Simulation summary

formula & symmetry & method & remark & electron-phonon resistivity at 295 K along [100] [micro-ohm cm] & phonon-limited electrical resistivity along c at 295 K [micro-ohm cm] & phonon-limited electrical resistivity at 295 K, averaged over directions [micro-ohm cm] \\
\hline
LaCu$_{2}$Si$_{2}$ & I4/mmm & RPBE + Boltzmann transport & the same calculation in r2SCAN missed its lab check & 12.5 & 12.0 & 12.3 \\
C14 YOs$_{2}$ & P6$_{3}$/mmc & RPBE + Boltzmann transport & the same calculation in r2SCAN missed its lab check; the phonons aren't converged; the lattice has imaginary phonons at 295 K in one or more functionals; the mean free path is too short for Boltzmann transport to be reliable & 114 & 60.8 & 88.4 \\